{"compound": "amorphous phase of In-Ga-Zn-O with 3:2:1 cation stoichiometry", "system": "In atom (bonded to 5 O; to 6 O without the defect; 3.51 Å from the defect) at an O vacancy (charge +2; the missing O was bonded to 2 In and 1 Ga; nearest metals Ga at 2.3 Å, In at 2.5 Å, In at 2.6 Å, Zn at 2.9 Å and In at 3.1 Å)", "method": "HSE06 on r2SCAN geometries", "remark": "such values missed their lab check, which had only other elements; a learned potential made the glass; the sign means little, as η is near 1", "quadrupole coupling C_Q of ¹¹⁵In [MHz]": 223}
{"compound": "indium zinc oxide (amorphous, 5 In per 1 Zn)", "system": "In atom (bonded to 6 O; 2.76 Å from the defect) at interstitial H (charge -1; as a hydroxyl; nearest metals In at 2.4 Å, In at 2.7 Å, In at 2.8 Å, In at 2.8 Å and Zn at 3.2 Å)", "method": "HSE06 on r2SCAN geometries", "remark": "such values missed their lab check, which had only other elements; a learned potential made the glass; it may ionize in a larger cell; metals trap two of the electrons, and in HSE06 such forms are almost never as stable as charge +1; includes a lasting rearrangement of the glass", "quadrupole coupling C_Q of ¹¹⁵In [MHz]": 295}
{"compound": "indium gallium oxide (amorphous, 1 In per 1 Ga)", "system": "In atom (bonded to 6 O; to 5 O without the defect; 3.83 Å from the defect) at an O vacancy holding two H (charge 0; as two H on metals; the missing O was bonded to 2 In and 2 Ga; nearest metals Ga at 2.2 Å, Ga at 2.2 Å, In at 2.3 Å, In at 2.8 Å and In at 3.4 Å)", "method": "r²SCAN", "remark": "such values missed their lab check, which had only other elements; a learned potential made the glass", "quadrupole coupling C_Q of ¹¹⁵In [MHz]": -390, "field-gradient asymmetry η": 0.50}
{"compound": "indium zinc oxide (amorphous, 2 In per 1 Zn)", "system": "In atom (bonded to 6 O; to 5 O without the defect; 2.85 Å from the defect) at interstitial H (charge +1; as a hydroxyl; nearest metals In at 2.6 Å, In at 2.6 Å, In at 2.9 Å, In at 3.4 Å and In at 3.5 Å)", "method": "r²SCAN", "remark": "such values missed their lab check, which had only other elements; a learned potential made the glass", "quadrupole coupling C_Q of ¹¹⁵In [MHz]": -264, "field-gradient asymmetry η": 0.65}
{"compound": "amorphous In-Ga oxide (In:Ga = 3:1)", "system": "In atom (bonded to 5 O; to 4 O without the defect; 3.32 Å from the defect) at interstitial H (charge -1; as a hydroxyl; nearest metals Ga at 2.3 Å, In at 2.6 Å, In at 2.8 Å, Ga at 3.0 Å and In at 3.3 Å)", "method": "r²SCAN", "remark": "such values missed their lab check, which had only other elements; a learned potential made the glass; the structure isn't a minimum in HSE06; it may ionize in a larger cell; metals trap two of the electrons, and in HSE06 such forms are almost never as stable as charge +1; includes a lasting rearrangement of the glass", "quadrupole coupling C_Q of ¹¹⁵In [MHz]": -129, "field-gradient asymmetry η": 0.67}
{"compound": "amorphous In-Ga oxide (In:Ga = 2:1)", "system": "In atom (bonded to 6 O; to 5 O without the defect; 3.71 Å from the defect) at an O vacancy holding two H (charge 0; as two H on metals; the missing O was bonded to 2 In and 1 Ga; nearest metals Ga at 1.9 Å, In at 2.0 Å, In at 2.1 Å, In at 3.4 Å and In at 3.8 Å)", "method": "LAK on r2SCAN geometries", "remark": "such values missed their lab check, which had only other elements; a learned potential made the glass; the structure isn't a minimum in HSE06; includes a lasting rearrangement of the glass", "quadrupole coupling C_Q of ¹¹⁵In [MHz]": 370}
{"compound": "amorphous phase of In-Ga-Zn-O with 3:1:1 cation stoichiometry", "system": "In atom (bonded to 5 O; 3.35 Å from the defect) at interstitial H (charge -1; as H on metal; nearest metals In at 1.9 Å, In at 2.0 Å, Zn at 2.7 Å, Ga at 2.9 Å and In at 3.4 Å)", "method": "HSE06 on r2SCAN geometries", "remark": "such values missed their lab check, which had only other elements; a learned potential made the glass; usually not the lowest form at this charge", "quadrupole coupling C_Q of ¹¹⁵In [MHz]": 165}
{"compound": "a-In₂O₃", "system": "In atom (bonded to 6 O at 2.15 to 2.38 Å) (the higher in coupling of 2 such), melt-quench model no. 5, without defects", "method": "LAK on r2SCAN geometries", "remark": "such values missed their lab check, which had only other elements; a learned potential made the glass", "quadrupole coupling C_Q of ¹¹⁵In [MHz]": 161}
{"compound": "amorphous phase of In-Ga-Zn-O with 2:3:1 cation stoichiometry", "system": "In atom (bonded to 4 O and 1 H; to 6 O without the defect; 1.99 Å from the defect) at an O vacancy holding two H (charge 0; as two H on metals; the missing O was bonded to 2 In and 1 Ga; nearest metals Ga at 1.8 Å, In at 2.1 Å, In at 2.5 Å, Ga at 3.0 Å and Zn at 3.0 Å)", "method": "HSE06 on r2SCAN geometries", "remark": "such values missed their lab check, which had only other elements; a learned potential made the glass", "quadrupole coupling C_Q of ¹¹⁵In [MHz]": -135}
{"compound": "indium gallium oxide (amorphous, 1 In per 2 Ga)", "system": "In atom (bonded to 6 O at 2.11 to 2.47 Å), melt-quench model no. 5, without defects", "method": "r2SCAN with semicore states", "remark": "such values missed their lab check, which had only other elements; a learned potential made the glass", "quadrupole coupling C_Q of ¹¹⁵In [MHz]": 318}